A 2D sheet of PdZrWSe6 was studied in r2SCAN+SOC, where its electronic density of states near the Fermi level (within about 0.4 eV) equals 0.251 states/eV per atom. Cs2VCl4Br2(101) surface [I4/mmm] (11.9 Å thick film) was studied in PBEsol+DMFT, where its largest long-lived d-shell local moment in the paramagnetic state equals 1.102 μ_B and its maximum short-time (τ = 0) d-shell moment equals 1.698 μ_B. Within r²SCAN, a neutral F vacancy (next to 1 H and 1 Mn) in K2H2MnOF5 [P21/m] (44-atom cell) (remark: not the ground state) is found to have a cell spin magnetic moment of 17 μ_B and a largest single-site spin moment (m_max) of 4.144 μ_B. Within GGA-PBEsol, HgBiAs(11-20) surface [P3m1] (4.1 Å thick film) is found to have a calculated band gap of 0.4 eV.